Simulation summary

With rVV10+U, we obtain for TaMo3Se4Te4 (Cm) an electronic density of states near the Fermi level (within about 0.4 eV) of 0.338 states/eV per atom.
Calculations on a lanthanum-for-tungsten substitution in WAlO4 (Cmmm, no. 65) (1 in every 4 substituted) with HSE06 yield a substitution energy of -2.57 eV.
With HSE06, we obtain for In2NAs (Pmc21) a calculated electronic band gap of 0.00 eV.
Calculations on a neutral Te vacancy in La4PoTe3 (Pm-3m) (32-atom cell) with r2SCAN yield a mean outward NN displacement Δr around the defect of 0.021 Å and a largest displacement magnitude among host-lattice atoms of 0.023 Å.